IGZO in P2/m, gallium-site technetium, Ga and Zn ordered in rows, charge +1, spin 3/2, about Cs symmetry, nucleus: Ga with 4 O at 1.88 to 1.91 Å, 3.2 Å from the atom with the most spin / PBEsol on HSE06 geometries / quadrupole coupling eQVzz/h of ⁶⁹Ga: -9.35 MHz / net spin on the atom (in its Voronoi cell): 0.013 electrons
reaction Ni(tmeda)Cl* + Al(C2H5)3Cl* → Ni(tmeda)(C2H5)Cl* + Al(C2H5)2Cl* on Al-terminated NiAl(100), tmeda: tetramethylethylenediamine / rev-vdW-DF2 (remark: this method missed its lab check; close to its periodic image, so may depend on the cell's size; a much lower path may exist; only an estimate, as no saddle converged; further bonds break past the saddle) / activation barrier from the separately adsorbed reactants: 2.68 eV
Hf_Zn-doped Zn₂SnO₄ (P₄₁₂₂) at 6.25% site fraction, 1.5×10²¹ Hf/cm³, uncharged dopants in a regular array, each next to 6 oxygen atoms, r2SCAN lattice as before doping, point symmetry 2 at the dopant, SOC ignored / HSE06 on r2SCAN geometries (remark: this method missed its lab check; another form is close in energy, and other methods may prefer it) / theoretical change in the band gap on doping (between the host-like band edges): -0.235 eV
dititanium nitride (Ti₂N) in P4₂/mnm, potassium diffusing by the vacancy mechanism, substitutional on the Ti site, paired with V_Ti / r2SCAN meta-GGA (remark: not checked against measurements; the host rearranges differently round the pair and the lone vacancy) / solute-vacancy binding energy (positive if they attract): 1.43 eV
interfacial Sb in the Cu(111)/N-TiN(111) coincidence interface (N-terminated TiN), one solute atom per 0.66 nm², with TiN strained -2.4% and -2.4% to fit a 4:3 surface-cell match at 30° rotation / r2SCAN meta-GGA (remark: this method missed its lab check; an idealized interface, with no sites tried inside the TiN) / Rice-Wang change in the work of separation per solute atom (negative if embrittling) (solute on the TiN fracture surface): -2.29 eV / change in the work of separation per area (solute on the TiN fracture surface): -0.55 J/m²
Si-C bond rupture in the SiF₃-CF₃ model cluster by HF(aq), representing a pristine or plasma-processed low-k film, associative pathway, 3 additional explicit waters, etchant concentration 1 mol/L / ωB97M-V/C-PCM//B3LYP-D4 (remark: this method missed its lab check) / Gibbs energy of the reactant complex relative to the separated reactants (25 °C): 39.9 kJ/mol / Gibbs energy of the intermediate relative to the separated reactants (adduct, 25 °C): -33.0 kJ/mol / Gibbs energy of the second transition state relative to the separated reactants (Si-O forms, Si-C breaks and H transfer, 25 °C): 74.3 kJ/mol / Gibbs energy of the product complex relative to the separated reactants (25 °C): -136.3 kJ/mol
columbium (Nb) in Im-3m, substitutional chromium impurity (Cr_{Nb}) / optB86b-vdW on r2SCAN geometries (remark: not checked against measurements) / solution energy (against bulk Cr): 0.58 eV
the reaction HCHO* → CH2* + O* on Ru(0001) precovered with 11.8 O per nm², 1.02 nm² cell / r2SCAN+rVV10//rev-vdW-DF2 (remark: the same calculation in rev-vdW-DF2 missed its lab check on clean surfaces' barriers; the barrier may be too high, as the path starts above the reactants' lowest state; the layer rearranges into a higher form than its reference, and a lower one may exist) / activation barrier from the adsorbed reactant: 1.32 eV / reverse activation barrier from the separately adsorbed products: 1.36 eV / energy of the transition state relative to the gas-phase reactant: 0.54 eV / energy of the transition state less that on the clean surface, both relative to the gas: 1.26 eV
amorphous multicomponent oxide with In, Ga and Zn cations in a mole ratio of 2:3:1, In atom (bonded to 5 O; 3.59 Å from the defect) at an O vacancy (charge 0; the missing O was bonded to 2 In and 2 Ga; nearest metals In at 1.9 Å, Ga at 1.9 Å, Ga at 2.4 Å, In at 2.4 Å and In at 3.6 Å) / r2SCAN meta-GGA (remark: not checked against measurements; a learned potential made the glass; with the core hole its sign may differ) / initial-state In 1s binding-energy shift (relative to its element's mean in the defect-free film): -0.42 eV / initial-state In 1s binding-energy shift (relative to the same atom without the defect): -0.09 eV
zinc-blende SiGe, antimony–fluorine complex (Sb_{Si}–Fᵢ), an ordered alloy, charge 0, atom: Sb with 1 F at 2.57 Å and 4 Ge at 2.59 to 2.64 Å, part of the defect / r2SCAN ΔSCF (remark: such values missed their lab check, which had only other elements; one k-point can split like atoms by about 0.3 eV) / core-level Sb 3d binding-energy shift (relative to Sb on Si's site at charge +1): -0.36 eV / initial-state part of the Sb 3d shift (relative to Sb on Si's site at charge +1): -0.36 eV / final-state (screening) part of the Sb 3d shift (relative to Sb on Si's site at charge +1): 0.00 eV
Al2O3 on 4H-SiC(0001), O atom (bonded to 4 Al at 1.88 to 2.02 Å; 4.5 Å from the defect's centre; 2.8 Å into the amorphous Al2O3 from the interface at the Si face (0001) of 4H-SiC) at interstitial H (charge +1; 1.2 Å into the amorphous Al2O3 from the interface at the Si face (0001) of 4H-SiC) in a stack / PBEsol ΔSCF on HSE06 geometries (remark: atoms' shifts narrowly missed their lab check; one small model of the interface) / core-level O 1s binding-energy shift (relative to the same atom without the defect): 0.26 eV / initial-state part of the O 1s shift (relative to the same atom without the defect): 0.26 eV / final-state (screening) part of the O 1s shift (relative to the same atom without the defect): 0.00 eV
bare α-Al2O3(1-102), C atom (bonded to 3 H and C; one of 2 alike) of intact adsorbed acetylacetone (enol), coverage 0.82 per nm² / PBEsol ΔSCF on r2SCAN+rVV10 geometries (remark: not checked against measurements; at best metastable, as a reacted form is lower) / core-level C 1s binding-energy shift (relative to C bonded to 3 H and C in gaseous Hacac, a mean over 2 such atoms): 0.22 eV
In at the coincidence interface of Mo(110) with TiN(001), one solute atom per 0.84 nm², matched at 12:10 surface cells, rotated by 26.2°, TiN strained by -1.9% and -4.1% / r2SCAN meta-GGA (remark: this method missed its lab check; an idealized interface, with no sites tried inside the TiN; the fracture surfaces are metastable) / Rice-Wang change in the work of separation per solute atom (negative if embrittling) (solute on the Mo fracture surface): -2.05 eV / change in the work of separation per area (solute on the Mo fracture surface): -0.39 J/m²
monoclinic ZrO2 in P21/c, N on O's site next to Si on Zr's site, charge 0, spin 1/2, on the O site with 4 Zr at a mean 2.21 Å, about C1 symmetry, nucleus: O with 3 Zr at 2.07 to 2.17 Å, 2.41 Å from the atom with the most spin / HSE06 hybrid DFT (remark: this charge is never the stable one) / principal ¹⁷O hyperfine value (smallest in size): -23.3 MHz / principal ¹⁷O hyperfine value (middle in size): -23.6 MHz / principal ¹⁷O hyperfine value (largest in size): -91.6 MHz / core-polarization part of the isotropic ¹⁷O hyperfine coupling: 19.1 MHz
aluminium nitride (AlN), hafnium–scandium complex (Hf_{Al}–Sc_{Al}), charge +1, atom: N with 2 Al at 1.88 to 1.89 Å, 1 Hf at 2.01 Å and 1 Sc at 2.10 Å, 2.0 Å from the defect / HSE06 ΔSCF on r2SCAN geometries (remark: such values missed their lab check) / core-level N 1s binding-energy shift (relative to the perfect crystal): 0.48 eV
transition state of the gas-phase reaction Ru(dmpd)2 + C6H5OH → Ru(OC6H5)(dmpd) + Hdmpd, singlet path; second reactant: a molecular model of a phenolic hydroxyl; surface modeled: an oxidised carbon mask, or a resist; Hdmpd: 2,4-dimethyl-1,3-pentadiene, dmpd: 2,4-dimethylpentadienyl / ωB97X-D3(BJ) / magnitude of the imaginary frequency: 1377 cm-1 / total Hirshfeld charge on the first reactant's atoms: 0.10 e
CO on F-capped TiN(111), one full F layer on the next layer's N sites, molecular adsorption, coverage 1.08 nm⁻² / RPBE (remark: not checked against measurements; an idealized termination; a bond of the surface opens) / adsorption energy (negative if bound): 1.13 eV
Si₂Cl₆ adsorbed on the Co/Si-terminated (100) surface of CoSi precovered with Co at 20.5 nm⁻², supercell area of 1.17 nm² / RPBE//rev-vdW-DF2 (remark: the same calculation in rev-vdW-DF2 missed its lab check on clean surfaces; it may split as it lands; an adsorbed state may be short-lived; it binds differently on the clean surface) / change in adsorption energy from the clean surface (positive if weaker): 0.78 eV
gaseous Co(CO)(NO), name: carbonyl(nitrosyl)cobalt / binary-encounter-Bethe (BEB) theory on Hartree-Fock orbitals with an ωB97M-V threshold (remark: not checked against measurements; its ionization threshold is unsure; Hartree-Fock's electronic state differs from DFT's, so it's rougher; spin-contaminated) / electron-impact ionization rate coefficient (Maxwellian electrons, kT = 3 eV): 1.9e-15 m³/s
Ge(111), with one H on each top Ge atom, etch step (*Ge)GeI3 + H(g) → *Ge• + GeHI3(g) (H• breaking the last Ge-Ge back bond), 1.25 nm² cell / HSE06-D3(BJ)//r2SCAN+rVV10 (remark: not checked against measurements) / adsorption energy before reaction (negative if bound): -0.02 eV
reaction 7/3 Ti(C6H6)2(g) + 7 SiH2Cl2(g) → TiSi2(s) + 4/3 TiCl3(g) + 7/3 C6H6(g) + 5 SiCl2(g) + 7 C2H2(g) + 7 H2(g) / ωB97M-V with measured sublimation enthalpies and rev-vdW-DF2's formation energy of the solid (remark: this method missed its lab check) / reaction enthalpy at 298 K: 18.78 eV
Zn₄SeS₃ in P-43m, molybdenum substitutional on zinc (Mo_{Zn}), ordered alloy / DD-RSH-CAM / distance from the Mo atom to its nearest neighbour, S (charge -1): 2.48 Å / displacement of the Mo atom from the lattice site (charge -1): 0.42 Å
amorphous In-Ga oxide (In:Ga = 3:1), Ga atom (bonded to 4 O; 3.72 Å from the defect) at an O vacancy (charge 0; the missing O was bonded to 3 In and 1 Ga; nearest metals Ga at 1.6 Å, In at 2.0 Å, In at 2.3 Å, In at 2.7 Å and Ga at 3.4 Å) / r2SCAN meta-GGA (remark: not checked against measurements; a learned potential made the glass; it may ionize in a larger cell; with the core hole its sign may differ) / initial-state Ga 1s binding-energy shift (relative to its element's mean in the defect-free film): 0.14 eV / initial-state Ga 1s binding-energy shift (relative to the same atom without the defect): 0.02 eV
initially bare Si-Co-Si-trilayer-terminated CoSi₂(111) after adsorption of 16.4 Br per nm², 1.10 nm² supercell / r2SCAN+rVV10 (remark: a rebuilt layer, which a real surface needn't reach; r2SCAN+rVV10's magnetism here may be an artefact) / mean Bader charge (added Br bonded to 1 Si): -0.67 e / mean Br-Si bond length (added Br bonded to 1 Si): 2.207 Å